DFT results

At the r2SCAN, from the elastic constants level, GaScN2 (Pna21) shows a polycrystalline P-wave velocity V_P of 7.25 km/s, a polycrystalline transverse sound velocity of 3.59 km/s and a Θ_D (elastic) of 511 K. According to r2SCAN, from the elastic constants, GaY2Te (Cmcm) has a polycrystalline P-wave velocity V_P of 4.57 km/s, a polycrystalline transverse sound velocity of 2.69 km/s and a Θ_D (elastic) of 294 K. According to r2SCAN+U, from the elastic constants, lithium nickel vanadate (Imma) has a polycrystalline P-wave velocity V_P of 7.34 km/s, a polycrystalline transverse sound velocity of 4.05 km/s and a Θ_D (elastic) of 626 K. At the r2SCAN, from the elastic constants level, Sn3Ca2O8 (C2/m) shows a polycrystalline P-wave velocity V_P of 6.05 km/s, a polycrystalline transverse sound velocity of 3.14 km/s and a Θ_D (elastic) of 430 K. At the r2SCAN, from the elastic constants level, Y2O2(O2) (C2/m) shows a polycrystalline P-wave velocity V_P of 6.41 km/s, a polycrystalline transverse sound velocity of 3.05 km/s and a Θ_D (elastic) of 433 K. At the r2SCAN+U, from the elastic constants level, MnLi2GeO4 (Pmn21) shows a polycrystalline P-wave velocity V_P of 6.10 km/s, a polycrystalline transverse sound velocity of 3.27 km/s and a Θ_D (elastic) of 485 K. At the r2SCAN, from the elastic constants level, Ni3Ge2 (R-3m) shows a polycrystalline P-wave velocity V_P of 5.63 km/s, a polycrystalline transverse sound velocity of 3.00 km/s and a Θ_D (elastic) of 424 K. At the r2SCAN, from the elastic constants level, cubic double perovskite TaScBa2O6 shows a polycrystalline P-wave velocity V_P of 6.51 km/s, a polycrystalline transverse sound velocity of 3.81 km/s and a Θ_D (elastic) of 522 K. According to r2SCAN+U, from the elastic constants, Mn2Ge3O8 (C2/m) has a polycrystalline P-wave velocity V_P of 6.67 km/s, a polycrystalline transverse sound velocity of 3.24 km/s and a Θ_D (elastic) of 467 K. According to r2SCAN+U, from the elastic constants, Cr8Mn3MgO16 (P-4m2) has a polycrystalline P-wave velocity V_P of 7.65 km/s, a polycrystalline transverse sound velocity of 3.82 km/s and a Θ_D (elastic) of 576 K. According to r2SCAN+U, from the elastic constants, V2CoMgBa2F14 (C2/c) has a polycrystalline P-wave velocity V_P of 4.72 km/s, a polycrystalline transverse sound velocity of 2.35 km/s and a Θ_D (elastic) of 328 K. According to r2SCAN, from the elastic constants, La2C3N6 (C2/m) has a polycrystalline P-wave velocity V_P of 5.67 km/s, a polycrystalline transverse sound velocity of 2.72 km/s and a Θ_D (elastic) of 353 K. At the r2SCAN+rVV10, from the elastic constants level, Zn2MgTe3 (Imm2) shows a polycrystalline P-wave velocity V_P of 3.83 km/s, a polycrystalline transverse sound velocity of 1.99 km/s and a Θ_D (elastic) of 211 K. According to r2SCAN+rVV10, from the elastic constants, InZn2AgTe4 (I-42m) has a polycrystalline P-wave velocity V_P of 3.53 km/s, a polycrystalline transverse sound velocity of 1.77 km/s and a Θ_D (elastic) of 187 K. At the r2SCAN, from the elastic constants level, Cs2Te3 (Cmc21) shows a polycrystalline P-wave velocity V_P of 2.06 km/s, a polycrystalline transverse sound velocity of 1.19 km/s and a Θ_D (elastic) of 108 K. At the r2SCAN+rVV10, from the elastic constants level, wurtzite MgSe (P63mc) shows a polycrystalline P-wave velocity V_P of 4.71 km/s, a polycrystalline transverse sound velocity of 2.26 km/s and a Θ_D (elastic) of 255 K. According to r2SCAN, from the elastic constants, SnBaP (P4/nmm) has a polycrystalline P-wave velocity V_P of 3.36 km/s, a polycrystalline transverse sound velocity of 1.62 km/s and a Θ_D (elastic) of 142 K. According to r2SCAN+U, from the elastic constants, NiMgP4O12 (C2/c) has a polycrystalline P-wave velocity V_P of 6.49 km/s, a polycrystalline transverse sound velocity of 3.84 km/s and a Θ_D (elastic) of 553 K. According to r2SCAN, from the elastic constants, CuBS2 (I-42d) has a polycrystalline P-wave velocity V_P of 7.26 km/s, a polycrystalline transverse sound velocity of 4.12 km/s and a Θ_D (elastic) of 560 K. According to r2SCAN, from the elastic constants, CdAg2GeTe2S2 (C2) has a polycrystalline P-wave velocity V_P of 3.49 km/s, a polycrystalline transverse sound velocity of 1.65 km/s and a Θ_D (elastic) of 182 K. According to r2SCAN, from the elastic constants, La3NTe3 (Pnma) has a polycrystalline P-wave velocity V_P of 3.46 km/s, a polycrystalline transverse sound velocity of 1.90 km/s and a Θ_D (elastic) of 198 K. According to r2SCAN+U, from the elastic constants, CuNa4O3 (Cc) has a polycrystalline P-wave velocity V_P of 5.11 km/s, a polycrystalline transverse sound velocity of 2.48 km/s and a Θ_D (elastic) of 337 K. At the r2SCAN+rVV10, from the elastic constants level, Bi2LaO4Cl (P4/mmm) shows a polycrystalline P-wave velocity V_P of 3.98 km/s, a polycrystalline transverse sound velocity of 2.13 km/s and a Θ_D (elastic) of 259 K. At the r2SCAN, from the elastic constants level, AlGaN2 (P3m1) shows a polycrystalline P-wave velocity V_P of 8.80 km/s, a polycrystalline transverse sound velocity of 5.08 km/s and a Θ_D (elastic) of 755 K.